Calculations on Mg$_2$Al$_2$MnS$_6$ (C2/m) with BEEF-vdW yield a volume of 18.3 Å³/atom.
With SevenNet-l3i5 (machine-learned potential), we obtain for copper(II) hexafluorozirconate (P2$_1$/c) a volume of 14.8 Å³/atom.
Calculations on SnGe$_5$N$_8$ (F$\bar{4}$3m) with r²SCAN yield a volume of 10.5 Å³/atom.
Calculations on Zn$_2$SnGeAs$_4$ (Aem2) with PBEsol yield a volume of 23.8 Å³/atom.
With r²SCAN, we obtain for AlNb$_2$Mo (Fm$\bar{3}$m) a volume of 16.8 Å³/atom.
With r²SCAN, we obtain for KAgBa$_2$Sb$_2$ (P$\bar{6}$m2) a volume of 36.2 Å³/atom.
With PBEsol, we obtain for Ti$_4$IrNi$_3$ (R$\bar{3}$m) ((0001) in-plane biaxial strain of -0.8%) a volume of 13.4 Å³/atom.
Calculations on Ti3Fe4Ga (P4/mmm) (+3% biaxial strain in the (001) plane) with PET-OMat-S (machine-learned potential) yield a volume of 13.2 Å³/atom.
With HSE03, we obtain for Hf$_3$Zr$_2$MnGaSb$_2$ (Amm2) (AFM, alternating (100) planes) a volume of 21.7 Å³/atom.
With PBEsol, we obtain for Rb2MoWCl12 (R-3m) (+3% biaxial strain in the (0001) plane) a volume of 28.7 Å³/atom.
Calculations on Ba2CuAsBi (Cmc21) with PBEsol yield a volume of 32.2 Å³/atom.
With PBEsol, we obtain for Sc2InSe (R-3m) (+1.5% uniaxial strain along [11-20]) a volume of 21.8 Å³/atom.